First-principles data

Compound  Space group  System  Method  Remark  Density of states within about 0.4 eV of the Fermi level [states/eV per atom]
beta-tin elemental silicon  I4₁/amd  point defect In_Si, 3.12% In-doped  DFT (LDA)  doubtful  0.366
Sc₃Ta₃Cd₂  P-4m2  point defect Zr_Ta (next to 4 Cd, 4 Sc and 4 Ta), sublattice concentration 1/12  DFT-PBE  -  0.943